{"formula": "HfAs(001) surface", "sg": "Cmcm", "case": "10.9 Å thick", "xc": "HSE06 hybrid DFT", "computed band gap [eV]": 0.00}
{"formula": "Ru4MnV5", "sg": "P4/mmm", "xc": "HSE06 hybrid DFT", "computed band gap [eV]": 0.00}
{"formula": "CuAuNi2(110) surface", "sg": "P4mm", "case": "3.8 Å thick", "xc": "HSEsol", "computed band gap [eV]": 0.00}
{"formula": "MnReIr8", "sg": "P4/m", "xc": "WC", "computed band gap [eV]": 0.00}